Compound & Space group & System & Functional & Remark & Result & measured \\
\hline
orthorhombic ZnSiN2 & Pna21 & - & the study of doping limits (r2SCAN+rVV10, against HSE06's band edges) & - & n-type Fermi-level pinning position below the conduction band edge 0.73 eV; E_F − E_V at the p-type doping limit 1.36 eV; higher of the two doping limits, each measured into the gap from its band edge 1.36 eV & - \\
Zn₅Fe₃ & Cmmm & - & r²SCAN & - & theoretical energy gap 0.00 eV & - \\
Sr2InGe & P21/m & (10-2) surface & r²SCAN & - & vacuum work function 2.76 eV & - \\
Ga₂Pd₈Te & C2/m & - & r²SCAN & - & B_0 134 GPa & - \\
B3 beryllium selenide(110) slab & - & - & r2SCAN+rVV10 & - & semilocal EA 3.12 eV; semilocal ionisation potential IP = E_vac − E_V 6.19 eV & - \\
YCuSb2 & P4/nmm & (001) surface & RPA, on RPBE's structures & - & RPA adsorption energy of OH -1.76 eV & - \\
GaZrY & I4/mmm & - & r²SCAN & - & crystal density 5.82 g/cm^3; formation energy ΔE_cp relative to the most competing phases 17 meV atom⁻¹; atomization energy per atom 4.74 eV atom⁻¹ & - \\
MgAl2SiN4 & Pmn21 & - & r²SCAN & - & G-modulus 123 GPa; Young's modulus E 306 GPa & - \\
Hf5ZrN6 & C2/m & (111) surface & RPA, on RPBE's structures & - & RPA adsorption energy of CO -1.89 eV & - \\
Pd₅Ca₂As₂(100) slab & P4/mmm & - & RPBE & - & CO adsorption energy (RPBE) -1.57 eV & - \\
SrSc2Pt3 & Pnma & - & r²SCAN & - & V/N 20.7 Å^3/atom & - \\
Zn2AuAlS4 & I-42m & - & PBEsol & - & ΔH_f -0.71 eV atom⁻¹ & - \\
TiPb₂O₄ & Pnma & - & r2SCAN+rVV10 & - & V/N 17.5 Å^3/atom & - \\
antimony selenide (Sb₂Se₃) & P2₁/c & - & HSE06 & - & theoretical minimum direct band gap 1.62 eV; theoretical SOC-corrected band gap 1.41 eV & Sb2Se3 (Pnma): smallest direct gap 1.22 eV; Sb2Se3 (orthorhombic, Pnma): band gap 1.2 eV (0 K, approximate) \\
GaZr₃C & Cmcm & - & RPBE & −3.22 eV and −2.96 eV on other faces & adsorption energy of atomic oxygen at the GGA-RPBE level -2.482 eV & - \\
BiIn₂ & P6₃/mmc & - & r2SCAN+rVV10 & - & G-modulus 11 GPa; Young's modulus E 32 GPa & - \\
Mn₁₁Si₈(001) slab & Pnma & - & r²SCAN & - & surface formation energy 2.01 J/m² & - \\
NbTaSe & P4/nmm & - & r²SCAN & - & theoretical energy gap 0.00 eV & - \\
In2SiS3 & P-1 & gap: G0W0, wavelength: 589, thickness: 500 & r2SCAN with independent particles and G0W0's gap, where absorption reaches 1 per μm & by direct transitions alone, 0.29 eV above the indirect gap & absorption onset (α = 1 μm⁻¹) 2.69 eV & - \\
CdHg₂Te₂S & Cmc2₁ & - & r2SCAN+rVV10 & no self-trapped carrier was found & hole self-trapping energy 0.00 eV & - \\
MnCd₇Ag₁₆Si₈O₃₂ & P1 & - & r²SCAN & - & crystal density 6.45 g/cm^3; formation energy ΔE_cp relative to the most competing phases 88 meV atom⁻¹; atomization energy per atom 4.38 eV atom⁻¹ & - \\
Al₂Zr₃N(100) slab & P4₁32 & - & r²SCAN & - & vacuum work function 3.44 eV & - \\
Ni₂Hf(110) slab & I4/mmm & - & r²SCAN & - & r2SCAN molecular adsorption energy of NH₃ -1.25 eV & - \\
Mo₄Y₂O₁₅(111) slab & P2₁/c & - & r²SCAN & - & surface formation energy 0.53 J/m² & - \\